## HfO2 [Pca21], interstitial H, net spin 0 μB at charge +1 and 1 μB at charge 0
DFT-r2SCAN results
remark: one charge is never the lowest (negative U); such values missed their lab check
relaxation energy (charge +1, from the geometry of charge 0): 1.60 eV
Huang Rhys factor (charge +1, from the geometry of charge 0): 37
effective phonon energy (charge +1, along the +1/0 configuration coordinate): 39 meV
effective phonon energy (charge 0, along the +1/0 configuration coordinate): 37 meV
emission width at 0 K (hole capture at charge 0): 0.71 eV

## wurtzite GaN [P63mc], Ge on N's site, net spin 0 μB at charge +5 and 1 μB at charge +4, in a metastable form at charge +5
DD-r²SCAN results
remark: it has rearranged away from the named sites; the same atoms are lower as another defect; one charge is never the lowest (negative U); an unsure charge correction; such values missed their lab check
relaxation energy (charge +5, from the geometry of charge +4): 0.64 eV
Huang Rhys factor (charge +5, from the geometry of charge +4): 20
effective phonon energy (charge +5, along the +5/+4 configuration coordinate): 27 meV
relaxation energy (charge +4, from the geometry of charge +5): 0.70 eV
Huang Rhys factor (charge +4, from the geometry of charge +5): 21
effective phonon energy (charge +4, along the +5/+4 configuration coordinate): 29 meV

## alpha-quartz silicon(IV) oxide [P3_221, No. 154], interstitial oxygen (O_i), net spin moment: 0 μB for charge 0, 1 μB for charge -1
DFT-HSE06 results
remark: a lower electronic state was found; from an extrapolated curve; such values missed their lab check
relaxation energy (charge -1, from the geometry of charge 0): 6.29 eV
Huang Rhys factor (charge -1, from the geometry of charge 0): 120

## β-trisilicon tetranitride, boron-hydrogen pair (B_Si–H_i), μ_tot(q = 0) = 0 μB, μ_tot(q = -1) = 1 μB, q = 0 in a metastable atomic configuration
DFT-HSE06 results
remark: a lower electronic state was found; one charge is never the lowest (negative U); such values missed their lab check
relaxation energy (charge 0, from the geometry of charge -1): 4.71 eV

## diamond cubic elemental silicon, nitrogen-vacancy complex (NSi–VSi), net spin moment: 1 μB for charge 0, 0 μB for charge -1
HISS results
remark: the spin is unsure; such values missed their lab check
relaxation energy (charge 0, from the geometry of charge -1): 0.40 eV
Huang Rhys factor (charge 0, from the geometry of charge -1): 22
effective phonon energy (charge 0, along the 0/-1 configuration coordinate): 18 meV
relaxation energy (charge -1, from the geometry of charge 0): 0.24 eV
Huang Rhys factor (charge -1, from the geometry of charge 0): 17
effective phonon energy (charge -1, along the 0/-1 configuration coordinate): 15 meV